| Compound | Space group | Case | Method | Remark | E_surf [J/m²] |
|---|---|---|---|---|---|
| NpN | Fm-3m | (001) surface, 4.8 Å film | LDA | - | 1.69 |
| HfGe (110) | Cmcm, orthorhombic | 10.4 Å thick film | HSE | doubtful: it includes the strain energy of another functional's geometry | 2.23 |
| Nb6Mo5Rh (001) | Immm, orthorhombic | 6.8 Å thick film | HSE12 | doubtful: it includes the strain energy of another functional's geometry | 3.36 |
| Nb2RhCo2 (100) | P4/mbm, tetragonal | 6.7 Å thick film | SevenNet-0 (machine-learned potential) | - | 2.02 |
| TiVS3 (010) | P2_1/m, monoclinic | 9.7 Å thick film | HSE | doubtful: it includes the strain energy of another functional's geometry | 0.64 |
| K5AuI4 (110) | I4/mmm, tetragonal | 13.9 Å thick film | LDA | doubtful: it includes the strain energy of another functional's geometry | 0.16 |
| AlB2-type BaGa2 (11-20) | P6/mmm, hexagonal | 4.4 Å thick film | PET-OMAD-S (machine-learned potential) | - | 0.65 |
| Ba2AgSbO6 | I4/m | (100) surface, 5.6 Å film | MACE-MPA-0 (machine-learned potential) | - | 0.61 |